Simulation summary

PbZn<sub>2</sub>O<sub>3</sub> in Immm, at 2.5 GPa by r2SCAN+D3(BJ) → conduction-band effective mass 0.90 m_e
chalcopyrite CuAlS<sub>2</sub>, +1% biaxial strain in the (001) plane, other dimensions held by HSE06 → conduction-band effective mass 0.23 m_e; vs experimental value: unstrained CuAlS2 (I-42d): electron mass 0.12 m_e (single crystal, exciton reflectivity analysis)
NaCdCl<sub>3</sub> in R-3, on the lattice of NaCdBr3 by PBEsol → conduction-band effective mass 0.42 m_e
AgHS in Pmc2<sub>1</sub> by TASK → conduction-band effective mass 0.33 m_e
Pb<sub>2</sub>ZrO<sub>2</sub>Se<sub>2</sub> in I4/mmm by r2SCAN+SOC → conduction-band effective mass 0.34 m_e
ordered PbHf<sub>0.5</sub>Ti<sub>0.5</sub>O<sub>3</sub> in P4/mmm by rSCAN (remark: doubtful) → conduction-band effective mass 0.79 m_e
CaIn<sub>2</sub>Te<sub>4</sub> in I422, -4.5% biaxial strain in the (001) plane, other dimensions held by PBEsol → conduction-band effective mass 0.28 m_e
C<sub>7</sub>H<sub>7</sub>ClO<sub>4</sub> in P-1, at 2 GPa by LDA (remark: doubtful) → conduction-band effective mass 6.20 m_e